Calculated properties

We ran rev-vdW-DF2//r2SCAN+rVV10 on the etch step *Ga + *AsH2 + HCl(g) → *Ga-Cl + AsH3(g) (HCl turning AsH2 into AsH3; once the site has reacted with 2 HCl) on unpassivated GaAs(110) surface (simulation cell of 1.35 nm²) (remark: not checked against measurements) and found that its adsorption energy before reaction (negative if bound) is -0.47 eV, its reaction energy (from the separated reactants to the separated products) is 0.46 eV, its reaction energy (from the separated reactants to the separated products, at the best site found) is -0.65 eV and its reaction energy (from the separated reactants to the adsorbed products, before desorption) is -0.19 eV.
We ran RPBE//r2SCAN+rVV10 on the reaction O-Sn(NMe2)3* + H2O2 → O-Sn(NMe2)2(OOH)* + HNMe2 (co-reactant's ligand exchange; following O-H* + Sn(NMe2)4 → O-Sn(NMe2)3* + HNMe2; the grafted Sn is bonded to one O of the surface) on hydroxylated α-cristobalite SiO2(101) (single silanols, 4.9 OH/nm²) (in-plane supercell area of 1.63 nm²) (remark: not checked against measurements) and found that its adsorption energy before reaction (negative if bound) is -0.34 eV, its reaction energy (from the separated reactants to the separated products) is -0.55 eV, its reaction energy (from the separated reactants to the separated products, at the best site found) is -0.66 eV, its reaction energy (from the separated reactants to the adsorbed products, before desorption) is -0.44 eV and its desorption energy of the gaseous product is -0.12 eV.
We ran ωB97M-V//r2SCAN+rVV10 on the reaction SiH3CH3(g) + H* → SiH2CH3* + H2(g) (exchange with a surface group; the two bonds swap partners) at a surface Sn atom next to Ge on Ge(001)-(2×1):H (A = 2.56 nm² per surface cell) (remark: not checked against measurements) and found that its adsorption energy before reaction (negative if bound) is -0.32 eV, its reaction energy (from the separated reactants to the separated products) is -0.35 eV, its reaction energy (from the separated reactants to the adsorbed products, before desorption) is -0.37 eV and its desorption energy of the gaseous product is 0.02 eV.
We ran RPBE//r2SCAN+rVV10 on the etch step CH3F(g) → CH3 (on 1 O) + F (on 2 Zr) (CH3F breaking its C-F bond) on bare m-ZrO2(001) (simulation cell of 1.07 nm²) (remark: not checked against measurements; the surface is metastable, as it has a lower form) and found that its adsorption energy before reaction (negative if bound) is -0.08 eV and its reaction energy (from the separated reactants to the product) is -1.59 eV.
When the reaction O-H* + HfCp(NMe2)3 → O-Hf(C5H5)(NMe2)2* + HNMe2 (first ligand exchange) on amorphous InGaZnO4 surface with 6.9 OH groups per square nanometer (in-plane supercell area of 1.16 nm²) is calculated with rev-vdW-DF2//r2SCAN+rVV10 (remark: not checked against measurements; one patch of a glass that a learned potential made), the adsorption energy before reaction (negative if bound) is -2.23 eV, the reaction energy (from the separated reactants to the separated products) is -1.44 eV, the reaction energy (from the separated reactants to the separated products, at the best site found) is -2.25 eV, the reaction energy (from the separated reactants to the adsorbed products, before desorption) is -1.96 eV and the desorption energy of the gaseous product is 0.53 eV.
We ran HSE06-D3(BJ)//r2SCAN+rVV10 with a ωB97M-V cluster correction on the etch step (*C)2(*CH)CH + HCl(g) → (*C)2CHCl + *CH2 (HCl breaking the C-C dimer bond) on diamond(100)-(2×1) with 1 H per dimer carbon (2 per dimer) (simulation cell of 1.01 nm²) (remark: not checked against measurements) and found that its adsorption energy before reaction (negative if bound) is -0.16 eV and its reaction energy (from the separated reactants to the product) is 1.48 eV.
When the etch step *GaCl + Cl2(g) → *GaCl-Cl + Cl (on 1 N), where Cl is shared with Ga (Cl2 splitting its Cl-Cl bond; once the site has reacted with 1 Cl2) on bare (10-10) facet of GaN (surface area of 0.99 nm² per cell) is calculated with r2SCAN+rVV10 (remark: not checked against measurements), the adsorption energy before reaction (negative if bound) is -0.82 eV.
When the etch step (*Si)3CH + HF(g) → (*Si)3CF + H2(g) (HF replacing H) on hydrogen-terminated 4H-SiC(000-1) with one C-H bond per top-layer C atom (simulation cell of 0.98 nm²) is calculated with HSE06-D3(BJ)//r2SCAN+rVV10 (remark: not checked against measurements; on the hexagonally stacked one of this polytype's two terraces), the adsorption energy before reaction (negative if bound) is -0.19 eV, the reaction energy (from the separated reactants to the separated products) is 1.56 eV, the reaction energy (from the separated reactants to the adsorbed products, before desorption) is 1.48 eV and the desorption energy of the gaseous product is 0.08 eV.
When the reaction SiH3Cl(g) → SiH2Cl* + H* (dissociative adsorption) at neighbouring atoms of two dimers in one row (bare Si and bare Si) on otherwise H-terminated Si(001)-(2×1) (A = 2.36 nm² per surface cell) is calculated with RPBE//r2SCAN+rVV10 (remark: not checked against measurements), the adsorption energy before reaction (negative if bound) is 0.10 eV and the reaction energy (from the separated reactants to the product) is -2.02 eV.
We ran ωB97M-V//r2SCAN+rVV10 on the ligand transfer F* + AlCl2(CH3) → Cl* + AlFCl(CH3), which hands Cl to a top Sn atom (originally bonded to 6 F) on SnF4(001) (surface area of 1.65 nm² per cell) (remark: not checked against measurements) and found that its adsorption energy before reaction (negative if bound) is -1.25 eV, its reaction energy (from the separated reactants to the separated products) is -0.60 eV, its reaction energy (from the separated reactants to the adsorbed products, before desorption) is -1.69 eV and its desorption energy of the gaseous product is 1.09 eV.
When the etch step *ZnF2 + HF(g) → *ZnF2-F + H (on 1 O), where F is shared with Zn and Zn (HF splitting its H-F bond) on fluorinated wurtzite ZnO(0001) with 5.6 bridging F per nm² (simulation cell of 1.08 nm²) is calculated with r2SCAN+rVV10 (remark: not checked against measurements; the polar slab has an unscreened field), the adsorption energy before reaction (negative if bound) is -1.02 eV and the reaction energy (from the separated reactants to the product) is -1.02 eV.
We ran rev-vdW-DF2//r2SCAN+rVV10 on the reaction CH3(g) + H* → CH4(g) (abstraction by a radical) at a surface N atom on H-covered InN(000-1) (H on three top atoms in four, 1.30 nm² cell) (remark: not checked against measurements) and found that its adsorption energy before reaction (negative if bound) is -0.21 eV, its reaction energy (from the separated reactants to the separated products) is -0.11 eV, its reaction energy (from the separated reactants to the adsorbed products, before desorption) is -0.26 eV and its desorption energy of the gaseous product is 0.16 eV.
We ran RPBE//r2SCAN+rVV10 on the etch step *GaBr + HBr(g) → *GaBr-Br + H (on 1 As), where Br is shared with Ga (HBr splitting its H-Br bond; once the site has reacted with 1 HBr) on unpassivated In0.5Ga0.5As(110) surface (simulation cell of 1.46 nm²) (remark: not checked against measurements; the alloy is an ordered stand-in) and found that its adsorption energy before reaction (negative if bound) is -0.14 eV and its reaction energy (from the separated reactants to the product) is -0.29 eV.
When the reaction N-H* + SiH3(NiPr2) → N-SiH3* + HNiPr2 (first ligand exchange) on TiN(111) surface with every next-layer N site occupied by NH (A = 0.93 nm² per surface cell) is calculated with r2SCAN+rVV10 (remark: not checked against measurements), the adsorption energy before reaction (negative if bound) is -0.55 eV, the reaction energy (from the separated reactants to the separated products) is -0.83 eV, the reaction energy (from the separated reactants to the adsorbed products, before desorption) is -1.28 eV and the desorption energy of the gaseous product is 0.45 eV.
We ran ωB97M-V//r2SCAN+rVV10 with a CCSD(T) cluster correction on the reaction O-H* + SiH3(NiPr2) → O-SiH3* + HNiPr2 (first ligand exchange) on OH- and H-capped Si0.5Ge0.5(100) (OH on the Si, H on the Ge of each dimer, on alternate sides of the row) (A = 1.22 nm² per surface cell) (remark: not checked against measurements; one random arrangement of the alloy) and found that its adsorption energy before reaction (negative if bound) is -0.75 eV, its reaction energy (from the separated reactants to the separated products) is -0.90 eV, its reaction energy (from the separated reactants to the adsorbed products, before desorption) is -1.28 eV and its desorption energy of the gaseous product is 0.38 eV.
We ran RPBE//r2SCAN+rVV10 on the reaction SnCl4(g) → SnCl3* + Cl* (dissociative adsorption) at the two atoms of one dimer (bare Ge and bare Ge) on otherwise Cl-terminated Ge(001)-(2×1) (A = 2.56 nm² per surface cell) (remark: not checked against measurements) and found that its adsorption energy before reaction (negative if bound) is 0.25 eV and its reaction energy (from the separated reactants to the product) is -0.31 eV.
When the etch step *HfF4 + HF(g) → *HfF4-F + H (on 1 O), where F is shared with Hf (HF splitting its H-F bond) on amorphous-phase HfO2, θ(F) = 6.7 nm⁻² (Hf site with initial d(Hf–O) = 1.96, 2.03, 2.03 Å and d(Hf–F) = 2.16, 2.18, 2.25, 2.43 Å, 1.19 nm² supercell) is calculated with RPBE//r2SCAN+rVV10 (remark: not checked against measurements; one patch of a glass that a learned potential made; one site of one small amorphous model; the surface is metastable, as it has a lower form), the adsorption energy before reaction (negative if bound) is -0.64 eV.
When the ligand transfer F* + B(CH3)3 → CH3* + BF(CH3)2, which hands CH3 to a top Al atom (originally bonded to 2 O and 2 F) on fluorinated α-Al2O3(0001), with 10.2 F per nm² (1.37 nm² cell) is calculated with HSE06-D3(BJ)//r2SCAN+rVV10 (remark: not checked against measurements; the starting site has a lower form), the adsorption energy before reaction (negative if bound) is -0.34 eV, the reaction energy (from the separated reactants to the separated products) is 0.02 eV, the reaction energy (from the separated reactants to the adsorbed products, before desorption) is -0.21 eV and the desorption energy of the gaseous product is 0.23 eV.
We ran rev-vdW-DF2//r2SCAN+rVV10 on the etch step HF(g) → F (on 1 Mo) + H (on 1 N) (HF splitting its H-F bond, starting over Mo and N) on adsorbate-free β-Mo2N(001) (surface area of 1.44 nm² per cell) (remark: not checked against measurements; its electronic state is in doubt; r2SCAN+rVV10's magnetism here may be an artefact; the surface is metastable, as it has a lower form) and found that its adsorption energy before reaction (negative if bound) is -0.39 eV and its reaction energy (from the separated reactants to the product) is -1.06 eV.
We ran RPBE//r2SCAN+rVV10 on the reaction GaCl3(g) → GaCl2* + Cl* (dissociative adsorption; GaCl2 goes to the Sb atom and Cl to the Ga atom) at two bonded surface atoms (bare Ga and bare Sb) on GaSb(110) clean surface (A = 1.58 nm² per surface cell) (remark: not checked against measurements) and found that its adsorption energy before reaction (negative if bound) is -0.94 eV and its reaction energy (from the separated reactants to the product) is -0.51 eV.
When the reaction GeH4 → GeH3* + H* (dissociative adsorption) on clean Al(111) (A = 1.10 nm² per surface cell) is calculated with rev-vdW-DF2//r2SCAN+rVV10 (remark: not checked against measurements), the adsorption energy before reaction (negative if bound) is -0.20 eV and the reaction energy (from the separated reactants to the product) is -0.12 eV.
When the reaction B2H6(g) → BH3* + BH3(g) (dissociative adsorption; one BH3 stays on the Ga atom) at the two atoms of one dimer (bare Ge and bare Ga) on otherwise H-terminated Ge(001)-(2×1) (A = 2.56 nm² per surface cell) is calculated with RPBE//r2SCAN+rVV10 (remark: not checked against measurements), the adsorption energy before reaction (negative if bound) is 0.15 eV and the reaction energy (from the separated reactants to the separated products) is 0.90 eV.
When the ligand transfer F* + B(OCH3)3 → OCH3* + BF(OCH3)2, which hands OCH3 to a top Ga atom (originally bonded to 3 F and 2 O) on fluorinated β-Ga2O3(010) with 11.6 F/nm² (surface area of 1.37 nm² per cell) is calculated with r2SCAN+rVV10 (remark: not checked against measurements; the surface is metastable, as it has a lower form), the adsorption energy before reaction (negative if bound) is -2.07 eV, the reaction energy (from the separated reactants to the separated products) is -0.14 eV, the reaction energy (from the separated reactants to the adsorbed products, before desorption) is -0.56 eV, the desorption energy of the gaseous product is 0.42 eV and the reaction energy (from the separated reactants to the separated products, in the surface's lowest form found) is -0.34 eV.
When the reaction N-AlMe(OiPr)* + N2H4 → N-Al(OiPr)(NHNH2)* + CH4 (co-reactant's ligand exchange; following N-H* + AlMe2(OiPr) → N-AlMe(OiPr)* + CH4; the grafted Al is bonded to one N and two NH2 of the surface) on β-Si3N4(0001) with respective NH2 and NH surface densities of 6.0 and 6.0 nm⁻² (in-plane supercell area of 1.50 nm²) is calculated with rev-vdW-DF2//r2SCAN+rVV10 (remark: not checked against measurements), the adsorption energy before reaction (negative if bound) is -0.50 eV, the reaction energy (from the separated reactants to the separated products) is -1.06 eV, the reaction energy (from the separated reactants to the adsorbed products, before desorption) is -1.21 eV and the desorption energy of the gaseous product is 0.15 eV.